Within HSE06 on r2SCAN geometries, an O atom (neighbours Ga at 1.90 Å (which has 3 O), Zn at 2.00 Å (4 O), Zn at 2.00 Å (4 O), Zn at 2.03 Å (4 O); 2.86 Å from the defect) at an O vacancy holding one H (charge -1; as H on metal; the missing O was bonded to 1 Ga and 2 Zn; nearest metals Zn at 1.8 Å, Zn at 2.1 Å, Zn at 2.7 Å, Zn at 2.7 Å and Ga at 2.9 Å) in amorphous gallium zinc oxide with an atomic Ga:Zn ratio of 1:5 (remark: such values missed their lab check; a learned potential made the glass; metals trap two of the electrons, and in HSE06 such forms are almost never as stable as charge +1) is found to have a ¹⁷O quadrupolar coupling constant C_Q of -2.89 MHz and an asymmetry parameter of the nuclear quadrupole interaction of 0.53.

Within TASK on r2SCAN geometries, 3C-SiC (F-43m) with P on 3.12% of the Si sites (1.5×10²¹ cm⁻³) (periodic array of neutral dopants, at the undoped r2SCAN lattice, no spin-orbit coupling) (remark: not checked against measurements) is found to have a Fermi velocity relative to that of the undoped band, corrected for supercell zone folding of 0.99, an unfolded spectral weight at the Fermi level of 97 %, a relative P weight in the band's Fermi-surface states of 5.7 % and a site-projected band weight at the Fermi surface (replaced atom, before doping) of 2.3 %.

a two-atom system of uncharged Te and I in free space (lowest electronic state found, spin-unrestricted) was studied in scalar-relativistic LDA (remark: unlike r2SCAN's), where its excess of α over β electrons at an interatomic distance of 0.35 Å equals 1, its excess of α over β electrons at an interatomic distance of 0.7 Å equals 1 and its excess of α over β electrons at an interatomic distance of 0.9 Å equals 3.

Within r²SCAN, polar orthorhombic (Pca21) HfO2 with Al on 18.8% of the cation sites and compensating vacancies on 4.69% of the O sites (stress-free, one quasi-random Hf26Al6O61 cell, uniform polarization reversal with oxygen crossing the cation planes, through Pbcm) (remark: the same calculation in r2SCAN+rVV10 missed its lab check; the polar phase is strongly distorted; real films switch at far lower fields) is found to have a homogeneous-switching coercive field from the path's steepest slope, forward of 21.8 MV/cm and a homogeneous-switching coercive field from the path's steepest slope, backward of 21.1 MV/cm.

Within PBEsol, YAuSi (space group P63/mmc) (r2SCAN structure) is found to have an average Fermi velocity of 5.26 ×10⁵ m/s.

the gas-phase dissociative ionization e⁻ + TiCp(NH2) → TiCp + NH2⁺ + 2 e⁻ was studied in B2GP-PLYP-D3(BJ)//ωB97X-D3(BJ) (remark: not checked against measurements; a ground state's spin is unsure), where its reaction threshold energy from thermochemistry at 0 K equals 15.33 eV.

Within r2SCAN molecular dynamics, the recoil ejection of Cl from the surface of Cl-terminated Si(100)-(2×1) (one Cl per dimer atom) (kick 25° from the outward normal at a random open azimuth to the Cl atom, which has 1 Cl-Si bond to the surface and is outermost, 1.18 nm² cell at 0 K) (remark: not checked against measurements) is found to have an estimated outward kinetic energy of the ejected Cl atom after a recoil of 5.119 eV of 0.21 eV and an estimated outward kinetic energy of the ejected Cl atom after a recoil of 6.609 eV of 1.62 eV.

A Mn-for-Si substitution in 4H-carborundum (space group P63mc) (on the quasi-cubic site of Si, net spin 3 μB at charge 0 and 4 μB at charge -1) was studied in HSE06 (remark: such values missed their lab check), where its lattice relaxation energy in charge state 0, starting from the relaxed structure of charge state -1 equals 0.34 eV, its Huang-Rhys parameter for charge state 0, from the relaxed geometry of charge state -1 equals 4.4, its ħΩ (charge 0, 0/-1 configuration coordinate) equals 67 meV, its lattice relaxation energy in charge state -1, starting from the relaxed structure of charge state 0 equals 0.37 eV, its Huang-Rhys parameter for charge state -1, from the relaxed geometry of charge state 0 equals 4.7 and its ħΩ (charge -1, 0/-1 configuration coordinate) equals 71 meV.

Within RPBE//rev-vdW-DF2, Ti(N(CH3)2)* → Ti* + N(CH3)2* on Ti5Si3(0001) (mixed Si/Ti termination) (remark: the program warned about an electronic state; its magnetic state may differ from rev-vdW-DF2's) is found to have an activation energy from the adsorbed reactant of 0.55 eV.

Within binary-encounter-Bethe (BEB) theory on Hartree-Fock orbitals with an ωB97M-V threshold, gaseous CH2NH2 (name: aminomethyl radical) (remark: not checked against measurements) is found to have an electron-impact total ionization cross section (TICS) at 50 eV of 5.16 Å², an electron-impact total ionization cross section (TICS) at 70 eV of 5.49 Å², an electron-impact total ionization cross section (TICS) at 100 eV of 5.36 Å², an electron-impact total ionization cross section (TICS) at 200 eV of 4.28 Å², an electron-impact total ionization cross section (TICS) at 500 eV of 2.52 Å² and an electron-impact total ionization cross section (TICS) at 1000 eV of 1.53 Å².

TiO2 (anatase, 8 f.u.) with La on 1 of the Ti sites and F on 1 of the O sites (lowest arrangement found, stress-free, space group Cm, the ideal anatase cell's axes a ≤ b) was studied in r2SCAN+rVV10 (remark: not checked against measurements; functionals give different space groups; includes local shifts around the defects), where its site-averaged Ti polar displacement δa equals 0.030 angstrom, its mean polar off-centring of titanium along the b axis equals 0.000 angstrom and its c component of the average Ti polar displacement equals 0.068 angstrom.

Within HSE06 on r2SCAN+rVV10 geometries, vacancy-compensated Hf-doped Al0.67Sc0.33N in the layered hexagonal phase, kept flat, with 6.25% Hf and 2.08% vacancies per cation site (stress-free, one quasi-random Al28Sc16Hf3N48 cell) (remark: not checked against measurements) is found to have a valence-band-edge shift from the wurtzite phase, referenced to the anions of 0.53 eV and a ΔCBM vs. wurtzite, anion alignment of -0.53 eV.

Within RPBE, the asymmetric 73° grain boundary (4 -1 -3)/(-2 1 15) in D023 Al3Zr (remark: not checked against measurements) is found to have a grain boundary energy (γgb) of 1.1 J/m².

Within transition-state theory on optB88-vdW//r2SCAN+rVV10, the reaction [C4H9S]* + RuCp2 → C5H5* + [C4H9S]Ru(C5H5) (RuCp2 = bis(cyclopentadienyl)ruthenium) at a full inhibitor layer of butanethiol (bound by BuSH → C4H9S* + ½ H2; 5.6 per nm²), less one molecule per cell, on bare TiN(100) (1.78 nm² cell, gas at 10 Pa) (remark: not checked against measurements; from a constrained structure, not a true saddle; the final products' energy is unknown; the reference layer relaxed to a lower form; with estimated vibrations) is found to have a log₁₀ of the net reaction rate per surface site (s⁻¹) at 150 °C, side reactions ignored of -45.6, a log₁₀ of the net reaction rate per surface site (s⁻¹) at 250 °C, side reactions ignored of -36.8 and a log₁₀ of the net reaction rate per surface site (s⁻¹) at 350 °C, side reactions ignored of -30.8.

Mo(N(CH3)2)3(NH2) adsorbed on Mo/N-terminated β-Mo2N(001) was studied in rev-vdW-DF2, where its minimum Mo-Mo bond length between adsorbate and surface equals 2.76 angstrom, its minimum bond length from adsorbed-species nitrogen to surface molybdenum equals 2.13 angstrom, its maximum Mo-N bond length within the adsorbate equals 2.23 angstrom, its maximum C-N bond length within the adsorbate equals 1.48 angstrom and its Mo–C bond distance in the adsorbate equals 2.65 angstrom.

An O atom (bonded to 1 In, 2 Ga and 1 Zn at 1.92 to 2.08 Å) in amorphous InGaZnO4 (defect-free, quenched sample 6) was studied in LAK on r2SCAN geometries (remark: such values missed their lab check; a learned potential made the glass), where its ¹⁷O quadrupolar coupling constant C_Q equals 1.10 MHz.

Within rev-vdW-DF2, the (111) surface of Rh2Si (space group Pnma) (outer planes as cut: Rh/Rh/Rh/Rh at depths of 0.0/0.2/0.3/0.5 Å, axes: 5.5 × 3.9 × 7.4 Å) (remark: not checked against measurements) is found to have a specific surface energy (at mid-range chemical potentials) of 2.69 J/m², a specific surface energy (Si-poor limit) of 2.55 J/m² and a specific surface energy (Si-rich limit) of 2.83 J/m².

Within scalar-relativistic LDA, an isolated pair of neutral V and Te atoms (lowest electronic state found, classical scattering by the repulsive part of the potential, by centre-of-mass energy) (remark: not checked against measurements) is found to have a momentum-transfer cross section at 100 eV of 4.60 Å², a momentum-transfer cross section at 300 eV of 2.84 Å², a momentum-transfer cross section at 1000 eV of 1.46 Å² and a momentum-transfer cross section at 3000 eV of 0.759 Å².

The reaction Hf* + F* + SiBr4(g) → HfBr* + SiFBr3(g) at a top Hf atom (originally bonded to already come out onto the surface, 6.3 Å from its site, and has 6 F) on fluorinated m-HfO2(-111) with 18.3 F/nm² (in a rebuilt form of the surface, 1.31 nm² cell) was studied in rev-vdW-DF2//r2SCAN+rVV10 (remark: not checked against measurements; the surface has many rebuilt forms, and lower ones may exist; the surface is metastable, as it has a lower form), where its reaction energy for uptake of the ligand equals -0.48 eV.

Within transition-state theory on HSE06-D3(BJ)//r2SCAN+rVV10, the reaction [C2H3O2]* + Mo(CO)6 → [C2H3O2]Mo(CO)5* + CO at a full inhibitor layer of acetic acid (bound by AcOH + OH* → C2H3O2* + H2O; 3.4 per nm²) on amorphous SiO2 surface with an OH density of 4.1 nm⁻² (1.45 nm² cell, gas at 10 Pa) (remark: not checked against measurements; from a constrained structure, not a true saddle; one patch of a glass that a learned potential made; the slab has a lower form; with estimated vibrations) is found to have a log₁₀ of the net reaction rate per surface site (s⁻¹) at 150 °C, side reactions ignored of -10.0, a log₁₀ of the net reaction rate per surface site (s⁻¹) at 250 °C, side reactions ignored of -8.1 and a log₁₀ of the net reaction rate per surface site (s⁻¹) at 350 °C, side reactions ignored of -6.8.

Within transition-state theory on PBE0-D3(BJ), the gas-phase reaction Lu(OEt)3 → Lu(OH)(OEt)2 + C2H4 (remark: not checked against measurements) is found to have a decadic logarithm of k∞ in s⁻¹ at a temperature of 200 °C of -17.0, a decadic logarithm of k∞ in s⁻¹ at a temperature of 300 °C of -11.6 and a decadic logarithm of k∞ in s⁻¹ at a temperature of 400 °C of -7.9.

the reaction CH3CH(CH3)NCHCHN* → CH3CH(CH3)NCHCH* + N* on Ni/Si-terminated NiSi(111) was studied in RPBE//rev-vdW-DF2, where its activation energy from the adsorbed reactant equals 1.11 eV.

MoOCl4 adsorbed on a full inhibitor layer of acetylacetone (enol) (bound by Hacac + OH* → C5H7O2* + H2O; 3.6 per nm²), less one molecule per cell, on amorphous Al2O3 surface with an OH density of 7.2 nm⁻² (1.11 nm² cell) was studied in transition-state theory on r2SCAN+rVV10 (remark: not checked against measurements; a better pose may have been missed; one patch of a glass that a learned potential made; the slab has a lower form; with estimated vibrations), where its Arrhenius activation energy Ea,des for desorption of the intact molecule, T = 400 °C equals 0.61 eV, its log10 of the desorption prefactor of the molecularly adsorbed species in s⁻¹ at 400 °C equals 16.6, its log10[k_des,mol (s⁻¹)] at 250 °C equals 10.7, its log10[k_des,mol (s⁻¹)] at 400 °C equals 12.0 and its log10[k_des,mol (s⁻¹)] at 550 °C equals 12.8.

the gas-phase dissociative ionization e⁻ + TiCp(OMe)2 → Ti(OMe)2 + Cp⁺ + 2 e⁻ was studied in PBE0-D3(BJ)//ωB97X-D3(BJ) (remark: not checked against measurements), where its reaction threshold energy from thermochemistry at 0 K equals 12.22 eV.

Within optB88-vdW//rev-vdW-DF2, the reaction 1/2 [Cu(Me-amd)]2(g) + 8/3 [AlH(CH3)2]2(g) → CuAl(s) + 1/3 Al(Me-amd)(CH3)2(g) + 2/3 AlH2(Me-amd)(g) + 10/3 Al(CH3)3(g) + 2 H2(g) (Me-amd: N,N'-dimethylacetamidinate) (remark: this method missed its lab check, putting depositions too far uphill) is found to have a ΔE_elec of reaction of 0.09 eV, a reaction free energy ΔG(T = 200 °C, pi = 1 bar for each gas) of -2.45 eV, a reaction free energy ΔG(T = 300 °C, pi = 1 bar for each gas) of -2.93 eV and a reaction free energy ΔG(T = 400 °C, pi = 1 bar for each gas) of -3.41 eV.

Within ωB97M-V//ωB97X-D3(BJ), the gas-phase dissociative ionization e⁻ + HfEtCl → HfEt + Cl⁺ + 2 e⁻ (remark: not checked against measurements; the spin-orbit correction may lower a closed shell slightly too much) is found to have a reaction threshold energy from thermochemistry at 0 K of 18.26 eV.

oxygen vacancy in TaN(001)/a-Al2O3/TaN(001) stack with 4.8 extra O atoms per nm² (9.5 Å from the electrode's outer plane at interface 1, in the amorphous Al2O3, at a site bonded to 2 Al, 8.0×10¹³ per cm²) was studied in HSE06 (remark: one site in one model; unstable Bader basins), where its defect-to-electrode electron transfer (Bader charge analysis) equals 0.01.

F bound to the Si vacancy in titanium disilicide (TiSi2) (space group Cmcm) (the lowest of the inequivalent Si sites, F next to 3 Ti and 3 Si, including the vacancy's formation, F taken from HF with release of H2, removed Si referred to the pure element) was studied in PBEsol on rescaled r2SCAN geometries (remark: not checked against measurements), where its dissolution energy neglecting zero-point vibrations equals 2.03 eV and its solution energy E_sol with r²SCAN ZPE equals 1.97 eV.

a coherently strained Rh film on clean Ti-terminated TiN(111) was studied in r2SCAN+rVV10, where its in-plane biaxial strain relative to the film's own bulk fcc (111) (positive = tensile) equals 11.5 %.

Within rev-vdW-DF2, MeCpH adsorbed on Rh(211) (MeCpH: 1-methylcyclopentadiene) (remark: this method missed its lab check) is found to have a binding energy to the surface (negative if bound) of -2.88 eV and a formation energy relative to CH4(g) and H2(g) of 3.59 eV.

The reaction [C6H6N]* + Ti(NMe2)4 → NMe2* + [C6H6N]Ti(NMe2)3 (Ti(NMe2)4 = tetrakis(dimethylamido)titanium) at a full inhibitor layer of aniline (bound by aniline + OH* → C6H6N* + H2O; 2.7 per nm²), less one molecule per cell, on amorphous TiO2 with 4.1 OH per nm² (1.46 nm² cell, gas at 10 Pa) was studied in transition-state theory on r2SCAN+rVV10 (remark: not checked against measurements; one patch of a glass that a learned potential made; with estimated vibrations), where its activation energy from the local Arrhenius slope for gaseous product desorption at 250 °C equals 1.04 eV, its log10 of the prefactor of desorption of the gaseous product in s⁻¹ at 250 °C equals 20.3 and its lg(k_des/s⁻¹) for gaseous product desorption, T = 250 °C equals 10.2.

Within rev-vdW-DF2, a layer of I adatoms on the N-terminated ε-TaN(10-11) surface (1.12 nm² cell) is found to have a Φ at 6.3 adsorbates per nm² of 4.96 eV and a q_Bader per adsorbate (average, 6.3 nm⁻²) of -0.40 e.